First-principles data

MgIn2IrO6 in R3; r2SCAN; abs(m_spin) on Ir (SOC): 0.11 Bohr magnetons
Na6PuO6 in #148; r2SCAN; abs(m_spin) on Pu (SOC): 0.00 Bohr magnetons; total spin moment (SOC included): 0.00 μB per formula unit
TlPdTc2O8 in #2; r2SCAN; abs(m_spin) on Pd (SOC): 0.41 Bohr magnetons
Bi3IrO7 in Cmcm; r2SCAN; abs(m_spin) on Ir (SOC): 0.23 Bohr magnetons; total spin moment (SOC included): 0.64 μB per formula unit
RbKFe2I8 in C2/m; r²SCAN+U+rVV10; abs(m_spin) on Fe (SOC): 3.81 Bohr magnetons
Sr3ZnIrO6 in #15; r2SCAN; abs(m_spin) on Ir (SOC): 0.22 Bohr magnetons; total spin moment (SOC included): 0.46 μB per formula unit
Sr2CdPuO6 in #14; r²SCAN+U; abs(m_spin) on Pu (SOC): 0.03 Bohr magnetons
MgIrBr6 in C2/m; r²SCAN+rVV10; abs(m_spin) on Ir (SOC): 0.11 Bohr magnetons